Computed values

compound	case	functional	remark	mixing energy relative to isostructural TiS2 and TiSe2 sheets [meV/atom]
S1 Se3 Ti2	sheet	DFT-PBE	doubtful: the cell and its end members may not have kept one structure	-3.905
S3 Se1 Ti2	sheet	SevenNet-0 (machine-learned potential)	doubtful: the cell and its end members may not have kept one structure	-7.567